Within HSE06 ΔSCF on r²SCAN geometries, the Li–vacancy complex (Li(Zn)–V(Zn)) in zinc-blende ZnSe (charge -1, atom: Li with 4 Se at 2.44 to 3.13 Å, part of the defect) (remark: such values missed their lab check, which had only other elements) is found to have a core-level Li 1s binding-energy shift (relative to Li on Zn's site at charge -1) of 0.92 eV.
Within PBEsol ΔSCF on r²SCAN geometries, Al on Hf's site next to interstitial Li in monoclinic HfO2 (P21/c) (charge 0, atom: Li with 5 O at 1.89 to 2.07 Å, 1 Al at 2.37 Å and 1 Hf at 2.72 Å, part of the defect) (remark: such values missed their lab check, which had only other elements) is found to have a core-level Li 1s binding-energy shift (relative to Li on Hf's site at charge -3) of 0.42 eV.